formula & space group & system & functional & remark & result \\
\hline
AgBaCl$_6$ & C2/m, #12 & - & r²SCAN & - & volume per atom 26 Å3/atom \\
B$_5$PBi$_2$Sb$_2$ & Imm2, #44 & - & MS2 & doubtful: so small a gap may close between the k-points & computed VBM–CBM gap 0.0 eV \\
NbTa$_2$ZrHfC$_5$ & Imm2, #44 & under biaxial strain of +3% in the (001) plane, other dimensions fixed & PBEsol & - & near-Fermi-level density of states (DOS, window half-width ≈ 0.2 eV) 0.325 states/eV per atom; E(ε) − E(0) 43.64 meV per atom; average in-plane normal stress (+ tensile, − compressive) 18.96 GPa \\
Fe5Pt4Pd & Pmmm & at 12 GPa & r²SCAN & - & magnetic moment 1.8 Bohr magnetons per atom \\